DFT (r2SCAN) predicts that C diffusion along the coincidence interface of Mo(110) with TiN(001) (matched at 12:10 surface cells, rotated by 26.2°, TiN strained by -1.9% and -4.1%) (remark: this method missed its lab check; an idealized interface) has a barrier to interstitial diffusion of C along [-111] of 2.28 eV and a barrier to interstitial diffusion of C along [1-12] of 2.32 eV.
r2SCAN on r2SCAN+rVV10 geometries gives zb-GaN (F-43m) (110) free-standing film of 10 cation layers (planes indexed in a 4.5 × 4.5 × 4.5 Å lattice, (2×2) surface mesh, loading of 6 H2O/57 Å² on each face) (remark: not checked against measurements; some molecules are loosely bound and turn easily; sensitive to the arrangement of H) an absolute difference in E_vac between the top and bottom surfaces of 0.01 eV.
r2SCAN+rVV10 on rescaled rev-vdW-DF2 geometries gives O incorporated interstitially just under the mixed Co–Si termination of CoSi2(110) (O coverage 9.9 atoms/nm² (8 per cell), most weakly bound atom at its most stable subsurface site within 2.15 Å of the surface, the rest staying adsorbed) (remark: the same calculation in rev-vdW-DF2 missed its lab check on pure metals; metastable, as a structure with a displaced host atom lies lower) an energy relative to adsorbed O of 1.08 eV.
HISS gives a near-interface N–H complex (N on the Si site) in Si4O5N2/Si(001) (at a depth of 3.9 Å in the Si from interface 1) (remark: one site in one model; not checked against measurements) a binding energy E_b referenced to an isolated H atom, positive for a bound state, with the defect charge unchanged at 0 of 3.28 eV, a dissociation energy to release a free H atom with the Fermi level at the VBM of Si (positive if bound) of 2.99 eV, a binding energy relative to an isolated H atom with the Fermi level at Si midgap (positive = bound) of 3.28 eV and an energy required to remove H as a free atom with E_F at the bottom of the Si conduction band of 3.11 eV.
hybrid DFT (HSE06) gives O interstitial in amorphous In-Ga-Zn-O (In:Ga:Zn = 3:1:2) (site hosting a peroxo group at defect charge 0, one O neighboring Zn at 1.99 Å and In at 2.29 and 2.36 Å, its partner In at 2.15 and 2.48 Å, Fermi level at the bottom of the conduction band, with respect to 1/2 O2) (remark: a learned potential made the glass; not checked against measurements, and a related check on crystals missed; one site in one model) a defect formation energy E^f[X^q] for q = 0 of 1.18 eV and a defect formation energy E^f[X^q] for q = -2 of -0.52 eV.
binary-encounter-Bethe (BEB) theory on G0W0 levels//ωB97X-D3(BJ) predicts that gaseous CO(OH)2 (name: carbonic acid) (remark: not checked against measurements) has an electron-impact TICS at 100 eV of 6.84 Å², an electron-impact TICS at 200 eV of 5.97 Å², an electron-impact TICS at 500 eV of 3.78 Å² and an electron-impact TICS at 1000 eV of 2.36 Å².
RPBE//rev-vdW-DF2 predicts that the bond-breaking step CH3CH2OH* → CH3CHOH* + hydrogen adatom on rhodium (111) with a preadsorbed PF3 density of 3.0 nm⁻² (1.01 nm² of surface per periodic cell) (remark: the reactant is unbound in this method, so this means little) has a forward barrier E_a,fwd, referenced to the adsorbed reactant of 0.75 eV.
DFT (PBEsol) gives diffusion of the interstitial C along the coincidence interface of Al-terminated θ-CuAl2(001) with O-terminated α-quartz SiO2(0001) (3:5 coincidence cell, rotation angle 15°, SiO2 strained by 3.5% and -0.4%) (remark: the same calculation in r2SCAN missed its lab check; an idealized interface; some host atoms leave their sites in the lowest form) a point-defect segregation energy from bulk CuAl2 (negative if exothermic) of -0.92 eV.